Computed values

Cu2Mg (space group Fd-3m, no. 227)
functional: RPBE
remark: −0.55 eV and −0.52 eV on other faces
adsorption energy of O by RPBE: -0.84 eV

YThN2 (space group P4/mmm), (110) surface
functional: RPBE
adsorption energy of O by RPBE: -1.23 eV